Calculated properties

According to PBEsol on HSE06 geometries, the Mg–Sn complex (Mg_C–Sn_C) in C (carbon) in Fd-3m (charge +1, spin 1/2, about Cs symmetry, nucleus: Mg with 9 C at 1.83 to 2.07 Å and 1 Sn at 2.26 Å, part of the defect, 3.71 Å from the atom with the most spin) (remark: the isotropic part lacks core polarization) has a ²⁵Mg isotropic hyperfine coupling constant of 0.71 MHz and an anisotropic ²⁵Mg hyperfine coupling constant b (A∥ = a + 2b) of -1.15 MHz.